First-principles data

orthorhombic VWHf2O8 (Cmmm), biaxial ε∥ = +1%, (100) plane by DFT-LDA -> density of states within about 0.4 eV of the Fermi energy 0.518 states/eV per atom, spin polarization near EF 47.60 %, highest spin magnetic moment among all atomic sites 2.258 μ_B
tetragonal Cr2WNbN2 (P4/nmm) by DFT (PBE) -> density of states within about 0.4 eV of the Fermi energy 0.445 states/eV per atom
CoAl (R-3m), spins alternating (11-20) planes by DFT (PBE) -> density of states within about 0.4 eV of the Fermi energy 1.086 states/eV per atom, highest spin magnetic moment among all atomic sites 0.000 μ_B, energy relative to the ferromagnetically initialized state 19.82 meV per Co atom
trigonal ReTa2NbS8 (P3m1) by optB88-vdW -> density of states within about 0.4 eV of the Fermi energy 0.639 states/eV per atom
monoclinic VTa2MoO8 (Cm), biaxial ε∥ = +1%, (001) plane by revPBE -> density of states within about 0.4 eV of the Fermi energy 0.302 states/eV per atom, spin polarization near EF -16.07 %, highest spin magnetic moment among all atomic sites 1.958 μ_B
Pb2Si4C3Ge3 (P3m1) by DFT-LDA -> density of states within about 0.4 eV of the Fermi energy 0.203 states/eV per atom
trigonal Sn2CuAg (P3m1) by DFT (PBEsol) -> density of states within about 0.4 eV of the Fermi energy 0.335 states/eV per atom
CuO (Cmce) by rVV10 -> density of states within about 0.4 eV of the Fermi energy 0.733 states/eV per atom
orthorhombic W5Hf3N8 (Pmm2) by WC -> density of states within about 0.4 eV of the Fermi energy 0.259 states/eV per atom
trigonal HgCd5Se6 (P-3m1), cell parameters taken from Cd5HgS6 by DFT (PBEsol) (remark: doubtful) -> density of states within about 0.4 eV of the Fermi energy 0.218 states/eV per atom
orthorhombic Si3C2Ge (Pmm2), (010) plane strained biaxially by +1.6%, remaining dimensions unchanged by PBE+D3(BJ) -> density of states within about 0.4 eV of the Fermi energy 0.143 states/eV per atom
spinel iron chromium sulfide, biaxial ε∥ = -1.5%, (001) plane by r2SCAN meta-GGA (remark: not the ground state; doubtful) -> density of states within about 0.4 eV of the Fermi energy 0.415 states/eV per atom, spin polarization near EF -85.52 %
monoclinic Ti3HfSi4 (P21/m), P21/m ordering, 40% unlike pairs by DFT (PBE) -> density of states within about 0.4 eV of the Fermi energy 0.397 states/eV per atom, ΔE relative to the P21/m ordered structure (30% unlike pairs) -1.459 meV/atom
cubic Ni7Hf4Ge6 (Im-3m), +1.6% strain along [001], no Poisson relaxation by DFT (PBEsol) -> density of states within about 0.4 eV of the Fermi energy 0.746 states/eV per atom, strain energy 2.630 meV/atom, uniaxial stress (+ tensile, − compressive) 3.947 GPa
trigonal Bi8Se3Te (P3m1) by PBE+D3(BJ) -> density of states within about 0.4 eV of the Fermi energy 0.473 states/eV per atom
orthorhombic PdS2 (palladium disulfide) (Pbca), -3% axial strain in the [001] direction by PBE+D3(BJ) -> density of states within about 0.4 eV of the Fermi energy 0.253 states/eV per atom
monoclinic MoW3S4Te4 (Pm), +1% axial strain in the [010] direction by r2SCAN+rVV10 -> density of states within about 0.4 eV of the Fermi energy 0.275 states/eV per atom
tetragonal Al8Co4Y (I4/mmm) by DFT (PBEsol) (remark: doubtful) -> density of states within about 0.4 eV of the Fermi energy 0.678 states/eV per atom
LuMnHg2 (P4/mmm), +1% biaxial strain in the (100) plane by DFT (PBEsol) -> density of states within about 0.4 eV of the Fermi energy 0.683 states/eV per atom, highest spin magnetic moment among all atomic sites 3.780 μ_B, strain energy 1.303 meV/atom, mean in-plane stress (negative in compression) 0.979 GPa
NiGe2 (Cmce), +2% biaxial strain in the (001) plane, other dimensions held by vdW-DF-cx -> density of states within about 0.4 eV of the Fermi energy 0.394 states/eV per atom, mean in-plane stress (negative in compression) 5.145 GPa
Ti3C2Si MAX phase, -0.5% axial strain in the [1-100] direction by DFT (PBEsol) -> density of states within about 0.4 eV of the Fermi energy 0.303 states/eV per atom, strain energy 0.342 meV/atom, uniaxial stress (+ tensile, − compressive) -1.752 GPa
tetragonal V2H (divanadium hydride) (I41/amd) by DFT (PBE) -> density of states within about 0.4 eV of the Fermi energy 0.714 states/eV per atom
WMoS6 (Cmmm) by AM05 -> density of states within about 0.4 eV of the Fermi energy 0.591 states/eV per atom
monoclinic Al3In2CuO8 (Cm), biaxial ε∥ = +0.8%, (001) plane by DFT (PBE) -> density of states within about 0.4 eV of the Fermi energy 0.114 states/eV per atom, spin polarization near EF -23.17 %, highest spin magnetic moment among all atomic sites 0.095 μ_B, strain energy 0.976 meV/atom, mean in-plane stress (negative in compression) 1.914 GPa
TiTe2 (titanium ditelluride), freestanding sheet by DFT (PBE) -> density of states within about 0.4 eV of the Fermi energy 0.465 states/eV per atom
orthorhombic Mn2ScLiO4 (Pmmm) by DFT (PBEsol) -> density of states within about 0.4 eV of the Fermi energy 0.290 states/eV per atom, highest spin magnetic moment among all atomic sites 2.503 μ_B
TaWMoN3 (P-6m2) by DFT (PBEsol) -> density of states within about 0.4 eV of the Fermi energy 0.435 states/eV per atom
tetragonal NbHf3S8 (P-4m2) by vdW-DF-C09 (remark: doubtful) -> density of states within about 0.4 eV of the Fermi energy 0.310 states/eV per atom
Mo3ReS8 (P-6m2), -3.6% biaxial strain in the (0001) plane by r2SCAN+D3(BJ) -> density of states within about 0.4 eV of the Fermi energy 0.208 states/eV per atom, strain energy 31.74 meV/atom, mean in-plane stress (negative in compression) -8.670 GPa
trigonal TaZr3Hf2N6 (P3m1) by SCAN -> density of states within about 0.4 eV of the Fermi energy 0.272 states/eV per atom
NbW2MoSe8 (P-6m2) by DFT (PBE) -> density of states within about 0.4 eV of the Fermi energy 0.214 states/eV per atom
hexagonal Nb5P6 (P63/mcm), biaxial ε∥ = +1.5%, (0001) plane by LAK -> density of states within about 0.4 eV of the Fermi energy 0.422 states/eV per atom